DFT results

Compound; Space group; System; Functional; Remark; Result
reaction Ir(acac)* → Ir* + acac* on Ir(211); -; acac: acetylacetonate; harmonic transition-state theory on optB88-vdW//rev-vdW-DF2; "the same calculation in rev-vdW-DF2 missed its lab check on barriers; the saddle is mainly another motion than the bond's breaking"; "log10(k_f/s⁻¹) at 200 °C 7.0; log10(k_f/s⁻¹) at 300 °C 8.0; log10(k_f/s⁻¹) at 400 °C 8.8; log10 of the reverse rate constant in s⁻¹ at 300 °C, per site at unit coverages 6.6"
amorphous HfO2 with 6.7 OH per nm²; -; "dichlorobis(cyclopentadienyl)hafnium adsorbed on a full inhibitor layer of aniline (bound by aniline + OH* → C6H6N* + H2O; 4.2 per nm²), less one molecule per cell,, 1.19 nm² cell, gas at 10 Pa"; transition-state theory on HSE06-D3(BJ)//r2SCAN+rVV10; "not checked against measurements; one patch of a glass that a learned potential made; with estimated vibrations"; log10 of the fractional coverage of physisorbed or chemisorbed intact molecules in equilibrium with the gas at 250 °C, not counting reactions -4.7
amorphous InGaZnO4; -; "O atom (bonded to 2 In, 1 Ga and 1 Zn; 2.72 Å from the defect) at an O vacancy holding two H (charge 0; as two H on metals; the missing O was bonded to 1 Ga and 3 Zn; nearest metals Zn at 1.7 Å, Zn at 1.9 Å, Zn at 2.5 Å, Ga at 3.1 Å and In at 3.4 Å)"; r2SCAN; "not checked against measurements; a learned potential made the glass; with the core hole its sign may differ"; "ΔE_B(O 1s, initial state) with respect to the pristine-film O average 0.49 eV; defect-induced initial-state shift in the O 1s binding energy of the same atom -0.03 eV"
NiSi; Pnma; Ag on Ni's site; r2SCAN; not checked against measurements; "formation energy relative to the most stable Ag site in the extreme Ni-rich limit, where a native defect has zero formation energy 2.10 eV; formation energy relative to the most stable Ag site in the extreme Si-rich limit, where a native defect has zero formation energy 0.00 eV; E_f − E_f,min for Ag sites at mid-range chemical potentials 0.00 eV"
gaseous WHCl2⁺; -; triplet, cation of: dichlorohydridotungsten; ωB97X-D3(BJ); -; "q_Hirshfeld(W) 0.79 e; q_Hirshfeld(H) -0.01 e; q_Hirshfeld per Cl atom 0.11 e; Hirshfeld ρ_s(W) 1.96; Hirshfeld ρ_s(H) 0.01; Hirshfeld spin population ρ_spin of each Cl 0.01"
model SiOCH: methylated a-SiO2, 2.8 Si-CH3 nm⁻², 1.4 OH nm⁻²; -; "reaction C-H* + RuO4 → C-(RuO4·H)* at a full inhibitor layer of octylphosphonic acid (bound by OctPO3H2 + OH* → PC8H18O3* + H2O; 0.7 per nm²), supercell area of 1.45 nm²"; HSE06-D3(BJ)//r2SCAN+rVV10; "not checked against measurements; an unconfirmed saddle; one patch of a glass that a learned potential made; the slab may have a lower form"; "apparent barrier (transition state vs. separated reactants) 0.65 eV; activation barrier relative to the adsorbed state 1.15 eV; shift of the transition-state energy by the inhibitor, inhibited less uninhibited surface, each at its best site 0.05 eV"
amorphous Ga-Zn-O with Ga:Zn = 1:1; -; "Zn atom (bonded to 4 O; 2.27 Å from the defect) at interstitial H (charge -1; as H on metal; nearest metals Zn at 1.7 Å, Zn at 1.9 Å, Zn at 2.3 Å, Zn at 2.8 Å and Zn at 3.0 Å)"; HSE06 on r2SCAN geometries; "such values missed their lab check; a learned potential made the glass; usually not the lowest form at this charge; includes a lasting rearrangement of the glass"; ⁶⁷Zn quadrupole coupling constant (C_Q) -21.9 MHz
the gas-phase dissociative ionization e⁻ + FeCp(NH2) → Fe(NH2)⁺ + Cp + 2 e⁻; -; -; ωB97M-V//ωB97X-D3(BJ); not checked against measurements; reaction threshold energy from thermochemistry at 0 K 10.78 eV
initially bare Si0.5Ge0.5(100), with buckled dimers (p(2×2)), after adsorbing 13.1 Br per nm²; -; reaction Br(g) → Br(surface), cell area 1.23 nm²; HSE06//r2SCAN+rVV10; "r2SCAN+rVV10 missed its lab check on metals; a rebuilt layer, which a real surface needn't reach; one random arrangement of the alloy"; mean differential reaction energy over the range from zero to this coverage -2.53 eV
isolated neutral Mn–Ir diatomic system; -; lowest-energy state found, separate α and β spatial orbitals; scalar-relativistic ωB97M-V; unlike r2SCAN's; net unpaired electron count at an internuclear distance of 1.1 Å 2
Ru(0001), with a full layer of H in fcc hollows; -; Br atom (bonded to 3 Ru of the surface) of adsorbed atomic Br, coverage 0.99 per nm²; r2SCAN ΔSCF on r2SCAN+rVV10 geometries; a bond of the surface opens; bromine 3d5/2 electron binding energy below the Fermi level after calibration against a single experimental peak 68.94 eV
gaseous SeBr2; -; name: selenium dibromide; ωB97M-V//ωB97X-D3(BJ); -; "proportion of Se 4p character in the extra electron's orbital in the optimised anion structure 79 %; proportion of Br 4p character in the extra electron's orbital in the optimised anion structure 21 %; r.m.s. radius of the attached electron's orbital in the geometry-optimised anion 1.8 angstrom"
aqueous Si–N bond cleavage in Si(NHSiH3)2(NH2)-NH2 (Si3N4 cluster model) by H2O with the assistance of H3PO4; -; 3 extra explicit H2O, [etchant] = 1 M, associative pathway; LC-ωPBE-D3(BJ)/SMD//B3LYP-D4; this method missed its lab check; "Gibbs energy of the third reaction intermediate (adduct) minus the summed Gibbs energies of the individual reactants at 25 °C -29.9 kJ/mol; Gibbs free energy of the fourth transition state (H transfer) relative to the separated reactants at 25 °C -35.3 kJ/mol; ΔG of adduct intermediate IM4 with respect to the separate reactants at 25 °C -42.9 kJ/mol; Gibbs free energy of the fifth transition state (Si–O bond cleavage) relative to the separated reactants at 25 °C -11.1 kJ/mol; Gibbs free energy at 25 °C of adduct intermediate Int5 referenced to the infinitely separated reactants -55.9 kJ/mol; ΔG(isolated reactants → TS6) at 25 °C with the Si-N bond breaking in TS6 -19.8 kJ/mol"
gaseous FeCp(SiH3)(CO)2; -; name: dicarbonyl(cyclopentadienyl)(silyl)iron; binary-encounter-Bethe (BEB) theory on Hartree-Fock orbitals with an ωB97M-V threshold; "not checked against measurements; Hartree-Fock's electronic state may differ from DFT's"; "⟨σ_ion v⟩ for Maxwellian electrons at kT_e = 2 eV 6.6e-16 m³/s; ⟨σ_ion v⟩ for Maxwellian electrons at kT_e = 3 eV 4.4e-15 m³/s; ⟨σ_ion v⟩ for Maxwellian electrons at kT_e = 5 eV 2.6e-14 m³/s; ⟨σ_ion v⟩ for Maxwellian electrons at kT_e = 10 eV 1.3e-13 m³/s"
2H-MoS2; P6_3/mmc; Sc-on-Mo substitution, under the most favourable growth conditions for the dopant, Δμ_Sc = -5.54 eV and Δμ_Mo = -2.97 eV relative to the elemental phases; r2SCAN+rVV10 with HSE06 band edges; not checked against measurements; "formation energy E_f of the defect with charge 0 for a Fermi level at the top of the valence band 2.76 eV; formation energy E_f of the defect with charge -1 for a Fermi level at the top of the valence band 2.94 eV; formation energy E_f of the defect with charge -2 for a Fermi level at the top of the valence band 3.88 eV; formation energy with the Fermi level at midgap 2.20 eV"
amorphous phase of In-Ga-Zn-O with 3:2:1 cation stoichiometry; -; "H atom (of a hydroxyl; nearest O at 0.973 and 2.28 Å; its O has Ga at 2.02 Å (which has 5 O), Zn at 2.19 Å (5 O), In at 2.34 Å (4 O)) at interstitial H (charge -1; as a hydroxyl; nearest metals Zn at 2.6 Å, Ga at 2.6 Å, In at 2.8 Å, Ga at 2.9 Å and Zn at 3.3 Å)"; LAK on r2SCAN geometries; "such values missed their lab check, which had only other elements; a learned potential made the glass; metals trap two of the electrons, and in HSE06 such forms are almost never as stable as charge +1; includes a lasting rearrangement of the glass"; "nuclear quadrupole coupling constant C_Q of ²H 0.278 MHz; quadrupole asymmetry parameter η 0.01"